formula	space group	method	result
CsIrHF6	P1	r2SCAN	number of electrons in occupied 5p states per Cs atom 6.0; VBM-referenced center of mass of the occupied Cs 5p partial DOS -6.43 eV; number of electrons in occupied 5d states per Ir atom 6.5; VBM-referenced center of mass of the occupied Ir 5d partial DOS -3.27 eV; number of electrons in occupied 1s states per H atom 0.3; VBM-referenced center of mass of the occupied H 1s partial DOS -9.54 eV
LiZr5P6	C2/m	r2SCAN	minimum Li–P interatomic distance 2.62 Å; minimum Zr–P interatomic distance 2.63 Å
Cr₂Ir₃Zn	P4/mmm, #123	r2SCAN	real part of the dielectric constant at a wavelength of 633 nm -7.3; imaginary part of the dielectric constant at a wavelength of 633 nm 33
Sc2GeAt2	R-3m	r2SCAN+rVV10	energy separation between the two highest valence bands 0.00 eV
La4YCu5	P4/mmm	r2SCAN	shear modulus μ 23.5 GPa; Young's modulus E 62.3 GPa; Poisson's ratio σ 0.33; density 6.79 g/cm³; bulk modulus 59.4 GPa; universal anisotropy index A^U 0.02
Mg₄PdAg	F4̄3m, #216	r2SCAN	ratio of absorption cross-section to particle volume for a small sphere suspended in water at wavelengths of 400 to 700 nm 14 μm²/μm³; ratio of absorption cross-section to particle volume for a small sphere suspended in water at wavelengths of 700 to 1350 nm 3.2 μm²/μm³
Cm₆TeO₁₂	R3̄, #148	r2SCAN	net magnetic moment 0.00 μB per formula unit
HfVP	Pnma, #62	r2SCAN	mean Bader basin volume V_Bader of Hf 13.8 Å^3; mean Bader basin volume V_Bader of V 11.7 Å^3; mean Bader basin volume V_Bader of P 19.0 Å^3